Calculated properties

Within r2SCAN meta-GGA, an O atom (bonded to 3 In and 1 Ga; 3.81 Å from the defect) at an O vacancy holding one H (charge -1; as H on metal; the missing O was bonded to 3 Ga; nearest metals Ga at 1.9 Å, Ga at 2.4 Å, Ga at 2.5 Å, Ga at 2.7 Å and Zn at 3.4 Å) in InGaZnO4 quenched into the amorphous state at 3 K ps⁻¹ (remark: not checked against measurements; a learned potential made the glass; it may ionize in a larger cell; metals trap two of the electrons, and in HSE06 such forms are almost never as stable as charge +1; without the cell's charged background, about 0.2 eV higher per unit of positive charge; with the core hole its sign may differ) is found to have an initial-state O 1s binding-energy shift (relative to its element's mean in the defect-free film) of -0.01 eV and an initial-state O 1s binding-energy shift (relative to the same atom without the defect) of 0.09 eV.

Within r²SCAN+rVV10, SiMe3(NMe2) adsorbed on hydroxylated monoclinic HfO2(-111), with 2.3 terminal OH, 2.3 bridging OH and 2.3 H2O per nm² (adsorbed without dissociation, 0.76/nm²) (remark: not checked against measurements) is found to have an adsorption energy (negative if bound) of -0.84 eV.

Within r²SCAN ΔSCF on r²SCAN+rVV10 geometries, a C atom (in C4F6; bonded to 2 F and C) of reacted hexafluorobutadiene (inserted into a surface Si-O bond) on dehydrated amorphous SiO2 with strained, exposed Si sites and 1.4 free OH/nm² (coverage 0.69 × 10¹⁴ cm⁻²) (remark: not checked against measurements; one small patch, and a learned potential made the glass; the surface is metastable, as it has a lower form; other products may be lower) is found to have a core-level C 1s binding-energy shift (relative to C bonded to 2 F and C in gaseous C4F6) of -0.64 eV, an initial-state part of the C 1s shift (relative to C bonded to 2 F and C in gaseous C4F6) of -0.06 eV and a final-state (screening) part of the C 1s shift (relative to C bonded to 2 F and C in gaseous C4F6) of -0.58 eV.

Within RPBE//rev-vdW-DF2, Ru(CH2C(CH)CH2) adsorbed on Ru(0001) (remark: the same calculation in rev-vdW-DF2 missed its lab check) is found to have a formation energy (against Ru(s), CH4(g) and H2(g)) of 5.52 eV.

the bcc Mo(110)/Si/bcc Mo(110) junction with 3.6 Si atoms per nm² (written bottom/top, parallel close-packed rows) was studied in r2SCAN meta-GGA (remark: an idealized interface), where its net Bader charge per area of the Si equals -2.0 e/nm².

The etch step Cl2(g) → Cl (held as an anion, near the surface but with no covalent bond to it) + Cl (on its neighbour Si and a further Si), with the surface's Si-Si parted (the first reaction of Cl2 near the Si-Si back bond of (*Si)3SiCl) on Si(111) with one Cl on each top Si atom (1.15 nm² supercell) was studied in HSE06-D3(BJ)//r²SCAN+rVV10 with a ωB97M-V cluster correction (remark: r2SCAN+rVV10 missed its lab check on barriers; another bond may react more easily), where its activation barrier (from the adsorbed state) equals 2.06 eV, its transition-state energy (relative to the separated reactants) equals 1.93 eV, its reverse barrier equals 0.17 eV and its overall barrier (largest rise from any state to a later one) equals 2.06 eV.